{"formula": "antifluorite K2Te", "case": "neutral missing Te atom, 24-atom simulation cell, K-rich chemical potentials", "xc": "PET-OMat-S (machine-learned potential)", "formation energy [eV]": 0.67}
{"formula": "Ba2SrZr3O9", "sg": "P-3m1", "xc": "rigid-ion Morse (force field)", "bulk modulus [GPa]": 181}
{"formula": "Pb2SnSe3", "sg": "P2/m", "case": "neutral missing Se atom (site 4 of 4), supercell size: 24 atoms, reference: pure elements", "xc": "PBEsol", "remark": "doubtful", "formation energy [eV]": 2.15}
{"formula": "r-BN", "sg": "R3m", "case": "two-dimensional crystal, 2L", "xc": "vdW-DF2", "hole mass (harmonic mean over directions) [m_e]": 1.305}
{"formula": "Al2Cu (010)", "sg": "Cmcm", "case": "5.8 Å slab", "xc": "PBEsol", "density of states within about 0.2 eV of the Fermi level [states/eV per atom]": 0.469}
{"formula": "ZnSiN2", "sg": "P3m1", "case": "(11-20) surface, 4.6 Å film", "xc": "RPBE", "ionization potential [eV]": 5.34}
{"formula": "PtCuAl3", "sg": "P3m1", "case": "Pd substituting for Pt, under +2% of biaxial strain in the (0001) plane, 1 in 9", "xc": "PBE", "remark": "doubtful", "density of states within about 0.4 eV of the Fermi level [states/eV per atom]": 0.242}
{"formula": "TiP", "sg": "P63/mmc", "case": "neutral H interstitial, 32-atom cell", "xc": "PBE", "density of states within about 0.4 eV of the Fermi level [states/eV per atom]": 0.388}
{"formula": "HfC", "case": "film with its surfaces parallel to the (001) planes, ~12 Å thick, outermost Hf replaced by Nb", "xc": "PBEsol", "calculated band gap [eV]": 0.00}
{"formula": "MgZnSi2O6", "sg": "R3", "xc": "PBEsol", "lattice constant a [Å]": 4.750, "lattice constant c [Å]": 13.70}
{"formula": "La2Y2Lu2O9", "sg": "P3m1", "xc": "HSE06@PBE", "calculated widest gap near the Fermi level [eV]": 5.515, "calculated gap between filled and empty levels [eV]": 5.515}
{"formula": "LaY3O6", "sg": "P3m1", "xc": "r²SCAN", "lattice constant a [Å]": 3.730, "lattice constant c [Å]": 11.83}
{"formula": "MnFe2Si (110)", "sg": "Fm-3m", "case": "7.8 Å slab", "xc": "PBEsol", "remark": "doubtful", "density of states within about 0.2 eV of the Fermi level [states/eV per atom]": 0.983, "spin polarisation near the Fermi level [%]": 47.84, "largest spin moment on one atom [μB]": 2.692}
{"formula": "KAlGeO4", "sg": "P31c", "xc": "PBEsol", "lattice constant a [Å]": 5.239, "lattice constant c [Å]": 9.060}
{"formula": "TiAl (100)", "sg": "P4/nmm", "case": "8.4 Å slab", "xc": "r²SCAN", "density of states within about 0.2 eV of the Fermi level [states/eV per atom]": 0.914}
{"formula": "CdSbSe3", "case": "neutral missing Se atom in a sheet, 30 atoms per supercell", "xc": "PBEsol", "height between the outermost atoms [Å]": 4.547, "mean outward shift of the defect site's first shell of neighbours [Å]": -0.243, "largest shift of a host atom [Å]": 0.810}
{"formula": "LiSn (110)", "sg": "P2/m", "case": "5.4 Å slab", "xc": "PBE", "work function [eV]": 3.71}
{"formula": "LiCNS", "sg": "P63mc", "case": "Pb-for-Li substitution, 1 out of 8", "xc": "r²SCAN", "net spin moment of the cell [μB]": 1, "largest spin moment on one atom [μB]": 0.249}
{"formula": "Sn2PtSSe5", "sg": "Cm", "xc": "rev-vdW-DF2", "mean spacing of the layers [Å]": 6.022}
{"formula": "HfZrW2N4O4", "sg": "Cm", "xc": "BLYP", "hole mass (harmonic mean over directions) [m_e]": 1.881}
{"formula": "LiAu3", "case": "film with its surfaces parallel to the (111) planes, ~9 Å thick, outermost Au replaced by Hg", "xc": "PBEsol", "density of states within about 0.2 eV of the Fermi level [states/eV per atom]": 0.187}
{"formula": "Pu2C3-type La2C3", "xc": "PBE", "density of states within about 0.4 eV of the Fermi level [states/eV per atom]": 0.663}
{"formula": "TaMo (110)", "sg": "Pm-3m", "case": "18.1 Å slab", "xc": "PBEsol", "density of states within about 0.2 eV of the Fermi level [states/eV per atom]": 0.765}
{"formula": "SnGeO4", "sg": "I-4m2", "case": "(100) surface, 5.9 Å film", "xc": "r²SCAN", "surface energy [J/m²]": 0.99}